First-principles data

monoclinic MnPdSeS₃ (Cm) (-0.8% uniaxial strain along [010]) was studied in r2SCAN+rVV10, where its net magnetic moment μ equals 0.49 μB/atom.
rhombohedral Sn₇Si₂C (R3m) was studied in MS2 (remark: doubtful: it includes the strain energy of another functional's geometry), where its formation energy per atom equals 0.59 eV atom⁻¹.
rhombohedral KAsSeTe (R3m) was studied in MN12-SX, where its calculated VBM–CBM gap equals 1.43 eV.
orthorhombic manganese tetraboride (Pnnm) (+2.25% uniaxial strain along [100]) was studied in r2SCAN meta-GGA, where its DOS within ~0.2 eV of EF equals 0.122 states/eV per atom, its degree of spin polarisation around EF equals -19.01 %, its maximum local spin moment equals 0.706 Bohr magnetons, its energy difference ΔE with respect to the unstrained lattice equals 5.623 meV atom⁻¹ and its axial stress under uniaxial loading (tensile positive) equals 11.19 GPa.
Within MACE-MPA-0 (machine-learned potential), rhombohedral In₄NPSb₂ (R3m) (+3% biaxial strain in the (0001) plane, other dimensions held) is found to have an energy difference ΔE with respect to the unstrained lattice of 16.44 meV atom⁻¹ and an average in-plane stress (tensile positive) of 2.954 GPa.
Within r2SCAN meta-GGA, Ni5CuGe2 (R-3m) is found to have a volume of 11.2 Å³/atom.
Within r2SCAN meta-GGA, rhombohedral B₅PAs₃Sb (R3m) is found to have an electron effective mass of 0.31 mₑ.
Within r2SCAN+rVV10, rhombohedral ordered Sn₀.₅Si₀.₅C (R3m) (remark: without LO-TO splitting) is found to have a top zone-centre optical mode of 876 cm^-1.
cubic UNi₄Al (F4̄3m) (+3% biaxial strain in the (001) plane) was studied in DFT (PBEsol), where its energy difference ΔE with respect to the unstrained lattice equals 15.27 meV atom⁻¹ and its average in-plane stress (tensile positive) equals 5.931 GPa.
Within HSE06 hybrid DFT, Zn7HgSe7Te (P3m1) is found to have a unit-cell parameter a of 4.102 Å, a length of lattice vector c of 27.02 Å, a mass per unit volume of 5.646 g/cc and a mean NN distance of 2.490 Å.
orthorhombic ordered W₀.₅Mo₀.₅Te₂ (Cmm2) was studied in r2SCAN+rVV10, where its unit-cell parameter a equals 3.558 Å, its lattice parameter b equals 14.55 Å, its length of lattice vector c equals 6.130 Å, its mass per unit volume equals 8.273 g/cc and its mean NN distance equals 2.723 Å.
Mn2IrRh2PtAl2 (P-4m2) (P-4m2 order with 67% unlike pairs) was studied in HSEsol, where its calculated VBM–CBM gap equals 0.00 eV.
Within mBEEF, tetragonal U₂RuGa₈ (P4/mmm) (+0.8% uniaxial strain along [001]) (remark: not the ground state) is found to have a DOS within ~0.4 eV of EF of 0.823 states/eV per atom and a degree of spin polarisation around EF of 37.30 %.
Within TM, Cu5Co7 (P3m1) (on the lattice of Rh5Co7) is found to have a net magnetic moment μ of 0.96 μB/atom.
orthorhombic Pb₂ZnS₂Se (Cmc2₁) was studied in r2SCAN meta-GGA, where its hole effective mass (harmonic mean over directions) equals 0.765 mₑ.
Within DFT (PBEsol), tetragonal NiAgBi₄ (P4/mmm) is found to have a formation energy per atom of 0.02 eV atom⁻¹.
Within r2SCAN+rVV10, Sc2InSe (R3m) (on the lattice of Sc2InS) is found to have a DOS within ~0.2 eV of EF of 0.574 states/eV per atom and an average electron speed at the Fermi level of 3.707 10⁵ m/s.
Within r2SCAN meta-GGA, tetragonal Zn₇CuO₈ (P4/mmm) is found to have a Debye temperature from elastic constants of 497.4 K.
Within TASK, tetragonal Sr₄Zr₃O₁₀ (I4/mmm) is found to have a median of the optical transition energies of 10.19 eV.
Within r2SCAN meta-GGA, rhombohedral NiPbCl₆ (R3̄) is found to have a volume of 24.2 Å³/atom.
triclinic C₁₂H₁₂N₂S₂ (P1̄) was studied in rVV10, where its calculated VBM–CBM gap equals 2.31 eV.
AuS (Fm-3m) was studied in MACE-MPA-0 (machine-learned potential) (remark: doubtful: it includes the strain energy of another functional's geometry), where its formation energy per atom equals 0.19 eV atom⁻¹.
Within r2SCAN meta-GGA, monoclinic FeWSe₄ (P2/c) (remark: doubtful: it includes the strain energy of another functional's geometry) is found to have a formation energy per atom of -0.18 eV atom⁻¹.
Within r2SCAN+D3(BJ), GaSb2Se (R3m) is found to have a calculated VBM–CBM gap of 0.00 eV.